Calculated properties

- CdInAlO4 in R3m: MACE-MPA-0+D3(BJ) (machine-learned potential) shear modulus (Hill average) 38.96 GPa, Young's modulus (Hill average) 107.6 GPa, elastic constant C11 204.9 GPa, elastic constant C12 110.8 GPa, elastic constant C13 113.3 GPa, elastic constant C33 289.4 GPa
- PTaO4 in Cmmm, orthorhombic, +2% [010] uniaxial strain: PBEsol lowest optical phonon at the zone centre (negative if imaginary) 155.7 cm⁻¹